Calculated properties

According to GFN1-xTB (tight binding), Cu₂AgI₄ (space group P4̄2m) (+2.4% biaxial strain in the (001) plane) (remark: doubtful: the average over energy may be far from the value at the Fermi level itself, and can even change the other way) has a density of states within about 0.2 eV of the Fermi level of 1.263 states/eV per atom.
According to AM05, W₃NiB₄ (space group Cm) (+3.6% shear strain between [100] and [010]) has a density of states within about 0.2 eV of the Fermi level of 0.374 states/eV per atom.
According to r²SCAN, YCu5 (space group F-43m) has a density of states within about 0.2 eV of the Fermi level of 0.563 states/eV per atom, a Drude plasma energy (mean over directions) of 3.330 eV and a resistivity times mean free path, ρλ (mean over directions) of 17.06 10⁻¹⁶ Ω m².
At the HISS level, Ca₂Sb (space group P4/nmm) (on the lattice of Y2Sb) shows a density of states within about 0.2 eV of the Fermi level of 0.802 states/eV per atom.